DFT results

The (110) surface plane of Fr2NaFeCl6 (space group Fm-3m) (14.6 Å thin film) was studied in DFT (PBEsol), where its calculated bandgap equals 0.31 eV.
Within r2SCAN meta-GGA, CsRb2Na15As6 (space group P31m) is found to have a calculated bandgap of 0.23 eV.
The (001) surface plane of gamma-cesium lead triiodide (8.8 Å thin film) was studied in HSE06 hybrid DFT, where its calculated bandgap equals 3.39 eV.
Within MS-B86bl, HfTi2Te4Se2 (space group C2/c) is found to have a calculated bandgap of 0.00 eV.
The (010) surface of TaRhGe (space group Pnma) (5.7 Å film) was studied in rev-vdW-DF2, where its calculated bandgap equals 0.00 eV.
The (0001) surface plane of Ag3In (space group P6_3/mmc) (9.5 Å thin film) was studied in HSE06 hybrid DFT, where its calculated bandgap equals 0.00 eV.
The (11-20) surface plane of Mg2Pb3S3Se2 (space group R3m) (4.0 Å thin film) was studied in TASK, where its calculated bandgap equals 3.58 eV.
Within DFT (PBEsol), the (010) surface plane of Rb2AgCl7 (space group C2/m) (10.3 Å thin film) is found to have a calculated bandgap of 0.79 eV.
Within HSE06+D3(BJ), TaWS2Se2 (space group Cm) is found to have a calculated bandgap of 0.00 eV.
TiTaIr2 (space group P4/mmm) was studied in r²SCAN-L, where its calculated bandgap equals 0.00 eV.
Within r2SCAN meta-GGA, RbHgF2Br (space group P2_1/m) is found to have a calculated bandgap of 2.88 eV.
Within AM05, K3HSe2O8 (space group C2/m) is found to have a calculated bandgap of 4.12 eV.